Calculated properties

We ran DFT (r2SCAN) on sigma-5 (210)[001] symmetric tilt grain boundary in fcc Cu with P impurity (1 solute atom per 0.86 nm²) (remark: this method missed its lab check) and found that its min E_seg vs. substitutional solute in bulk Cu (E_seg < 0: segregation favored) is -0.90 eV.
When silver at the coincidence-site-lattice interface between copper (111) and tantalum-terminated rock-salt TaN(111) (area per solute 0.72 nm², supercell with 13:9 surface cells, rotation angle 13.9°, in-plane strains in TaN of -2.3% and -2.3%) is calculated with RPBE (remark: not checked against measurements; an idealized interface, with no sites tried inside the TaN; the partner has distorted), the min E_seg vs. substitutional solute in bulk Cu (E_seg < 0: segregation favored) is -0.22 eV.
We ran DFT (r2SCAN) on Nb at the Cu(111)/β-Si3N4(0001) coincidence interface (most open Cu site substituted (one solute per 0.50 nm²), 9:1 commensurate cells, misorientation 0°, Si3N4 strains -0.3% and -0.3%) (remark: not checked against measurements; an idealized interface, with no sites tried inside the Si3N4; the solute relaxes over 1 Å off that site) and found that its segregation energy from substitutional solution in bulk copper (negative when the solute is bound) is -0.24 eV.
We ran DFT (r2SCAN) on Ti at the coincidence boundary between Cu (001) and TiN (001) (area per solute 0.83 nm², supercell with 13:9 surface cells, rotation angle 33.7°, in-plane strains in TiN of 1.5% and 1.5%) (remark: not checked against measurements; an idealized interface, with no sites tried inside the TiN) and found that its min E_seg vs. substitutional solute in bulk Cu (E_seg < 0: segregation favored) is -1.18 eV.
When Mg at the coincidence interface of Cu(111) with Ti(0001) (one solute atom per 0.66 nm², matched at 4:3 surface cells, rotated by 30°, Ti strained by -0.6% and -0.6%) is calculated with DFT (r2SCAN) (remark: not checked against measurements; an idealized interface, with no sites tried inside the Ti), the min E_seg vs. substitutional solute in bulk Cu (E_seg < 0: segregation favored) is 0.00 eV.
We ran DFT (r2SCAN) on Al at the Cu(111)/N-terminated wurtzite AlN(000-1) coincidence interface (solute at the most stable interstitial site, one per 0.72 nm², 13:9 coincidence cell, 13.9° rotation, AlN strained by -2.2% and -2.2%) (remark: not checked against measurements; an idealized interface, with no sites tried inside the AlN) and found that its segregation energy from substitutional solution in bulk copper (negative when the solute is bound) is -0.32 eV.